crystal, symmetry, system, functional, remark, result
ZrNbMnFe intermetallic, F-43m, -, r²SCAN, -, lowest zone-center optical phonon frequency (negative if imaginary) 218.5 1/cm
CuHgScTe3, Cm, -, GGA-PBEsol, -, E_form -0.42 eV atom⁻¹
magnesium tin oxide (MgSn3O4), P4mm, -, MACE-MPA-0+D3(BJ) (machine-learned potential), -, average volume per atom 17.7 Å^3/atom
ordered TiIn0.5Al0.5, P4/mmm, (100)-plane biaxial strain: -1.6%, HSE, -, computed energy band gap 0.00 eV
Y2AuMg intermetallic, Fm-3m, (111)-plane biaxial strain: -1%, WC, -, density of electronic states g(E) within roughly 0.2 eV on either side of the Fermi level 0.860 states/eV per atom; ⟨vF⟩ 3.308 10⁵ m/s
ordered RuAsTe0.5Se0.5, P-1, -, GGA-PBEsol, -, CBM effective mass 0.82 m0
Ti2Co3Sn2 intermetallic, R3m, -, PET-OMat-S (machine-learned potential), -, E_form -0.40 eV atom⁻¹
Ag2MgGeS4, I-42m, -, GGA-PBEsol, without LO-TO splitting, maximum zone-center phonon frequency (no LO-TO splitting) 401 1/cm
tantalum tin oxide (Ta3SnO8), P2, -, DFT-LDA, -, computed energy band gap 0.00 eV
Ti3Pd5, P4/mmm, -, SOGGA, -, density of electronic states g(E) within roughly 0.2 eV on either side of the Fermi level 0.656 states/eV per atom
Ag2CdSiTe4, I-4, on the lattice of Ag2ZnSiTe4, GGA-PBEsol, -, computed minimum direct band gap 0.692 eV
Co7In intermetallic, Fm-3m, -, r²SCAN, -, E_form 0.16 eV atom⁻¹